Q: What does DFT (r2SCAN) give for Sn3GeC2Pb2 in R3m (remark: doubtful: the cell and its end members may not have kept one structure)?
A: The energy of mixing from Sn3Ge3Pb2 and Sn3C3Pb2 in the R3m structure is 153.0 meV/atom.